First-principles data

Calculations on rhombohedral ordered Cd$_{0.4}$Zn$_{0.6}$S$_{0.6}$Se$_{0.4}$ (space group R3m, No. 160) with Stillinger-Weber (force field) yield a stiffness matrix element C44 of 28.48 GPa, an isotropic Poisson ratio (VRH) of 0.304, a polycrystalline longitudinal sound velocity of 4.891 km s⁻¹, a polycrystalline transverse sound velocity of 2.597 km s⁻¹ and a Debye temperature from elastic constants of 305.0 K.
With GGA-PBEsol, we obtain for Ti2VMoC4 (space group R3m) a bulk modulus K of 305 GPa.
Calculations on MgZnK2F6 (space group Fm-3m) with PET-MAD-S 1.6 (machine-learned potential) yield a polycrystalline longitudinal sound velocity of 6.264 km s⁻¹, a polycrystalline transverse sound velocity of 3.538 km s⁻¹ and a Debye temperature from elastic constants of 499.7 K.
Calculations on stannite-type Cu$_{2}$CdSnS$_{4}$ (uniaxially strained by +3.6% along [100]) with PET-MAD-S 1.6 (machine-learned potential) yield a volume per atom of 21.3 A^3/atom.
With GGA-PBEsol, we obtain for monoclinic Cd$_{3}$Zn$_{3}$Se$_{2}$Te$_{4}$ (space group Cm, No. 8) a volume per atom of 28.9 A^3/atom.
With PET-OMat-S (machine-learned potential), we obtain for ZrSi2 (space group Cmcm) (+1.5% uniaxial strain along [100]) (remark: without LO-TO splitting) a highest-frequency Γ mode without LO–TO splitting of 416 1/cm.
Calculations on orthorhombic ordered Al$_{0.25}$Sc$_{0.25}$In$_{0.5}$N (space group Cmmm, No. 65) with MACE-MPA-0 (machine-learned potential) yield a Hill-averaged shear modulus G$_{H}$ of 106.4 GPa, a Hill-averaged Young's modulus of 269.0 GPa, an isotropic Poisson ratio (VRH) of 0.264, a polycrystalline longitudinal sound velocity of 7.175 km s⁻¹, a polycrystalline transverse sound velocity of 4.064 km s⁻¹ and a Debye temperature from elastic constants of 595.7 K.
Calculations on rhombohedral BaPdCuAl (space group R3m, No. 160) with GGA-PBEsol yield a mass per unit volume of 5.987 g cm⁻³, an average nearest-neighbor distance of 2.700 Å, an a of 4.331 Å, a c of 17.12 Å and a mean bond length between the Cu site and its 6 nearest neighbours of 2.596 Å.
With LDA, we obtain for tetragonal CdIn$_{2}$S$_{4}$ (space group I$\bar{4}$, No. 82) a m$_{h}$* (harmonic average over directions) of 0.338 m_e. In the lab, CdIn2S4 (Fd-3m) shows a hole mass of 0.3 m_e.
With GGA-PBEsol, we obtain for tetragonal NbPd$_{2}$Zn (space group I4/mmm, No. 139) a mass per unit volume of 10.39 g cm⁻³, an average nearest-neighbor distance of 2.752 Å, an a of 3.914 Å, a c of 7.741 Å and a mean bond length between the Nb site and its 12 nearest neighbours of 2.758 Å.
Calculations on orthorhombic Co$_{4}$Ni (space group Immm, No. 71) with PET-OMat-S (machine-learned potential) yield a volume per atom of 10.8 A^3/atom.
With r²SCAN, we obtain for tetragonal NiPt$_{5}$Fe$_{2}$ (space group I4/mmm, No. 139) a net magnetization of 1.24 μ_B/atom.
With HSE, we obtain for hexagonal Ti$_{4}$In$_{3}$ (space group P6/mmm, No. 191) a formation energy of -0.03 eV per atom.
Calculations on LuSc3O6 (space group R3) with HLE16 yield an ε$_{∞}$ (isotropic average) of 4.295, an isotropically averaged refractive index n(λ → ∞) of 2.072 and an optical birefringence (extraordinary minus ordinary) of -0.076.
With SCAN, we obtain for SrCa3S4 (space group P4/mmm) a volume per atom of 24.3 A^3/atom.
Calculations on hexagonal Hf$_{2}$S (space group P6$_{3}$/mmc, No. 194) (ε$_{biax}$ = -1.2% in the (10$\bar{1}$0) plane) with HSE (remark: without LO-TO splitting) yield a highest-frequency Γ mode without LO–TO splitting of 337 1/cm.
With MACE-MPA-0 (machine-learned potential), we obtain for tetragonal MoPtO$_{4}$ (space group I4$_{1}$md, No. 109) (lattice fixed to that of MnPtO$_{4}$) a lowest zone-centre optic mode frequency (negative when imaginary) of -94.93 1/cm.
With r2SCAN+rVV10, we obtain for tetragonal Sr$_{2}$ScSbO$_{6}$ (space group I4/m, No. 87) (remark: doubtful) a m$_{h}$* (harmonic average over directions) of 1.805 m_e.
Calculations on tetragonal ordered Hf$_{0.25}$Zr$_{0.75}$O$_{2}$ (space group I$\bar{4}$2m, No. 121) with HSE06+BSE yield a RI at 589 nm (incl. excitons) of 2.298.
With GGA-PBEsol, we obtain for NaICl2 (space group P63/mmc) an electron effective mass of 0.56 m_e.
Calculations on trigonal Mg$_{3}$Zn$_{3}$S$_{4}$Te$_{2}$ (space group P3m1, No. 156) with PET-OMat-S (machine-learned potential) yield a Hill-averaged shear modulus G$_{H}$ of 20.12 GPa, a Hill-averaged Young's modulus of 53.03 GPa, a stiffness matrix element C11 of 75.31 GPa, a stiffness matrix element C12 of 34.69 GPa, a stiffness matrix element C13 of 29.50 GPa and a stiffness matrix element C33 of 100.2 GPa.
With r²SCAN, we obtain for orthorhombic Sr$_{3}$Zn$_{4}$ (space group Immm, No. 71) a density of states within about 0.2 eV of the Fermi energy of 0.832 states/eV per atom.
With r2SCAN+rVV10, we obtain for tetragonal ZrCo$_{2}$As$_{2}$ (space group I4/mmm, No. 139) (lattice fixed to that of ZrCo$_{2}$P$_{2}$) a net magnetization of 0.26 μ_B/atom.
With HSE, we obtain for rhombohedral Sc$_{2}$SeTe$_{2}$ (space group R$\bar{3}$m, No. 166) (+0.75% shear, axes [1$\bar{1}$00] and [11$\bar{2}$0]) a calculated band gap of 0.78 eV.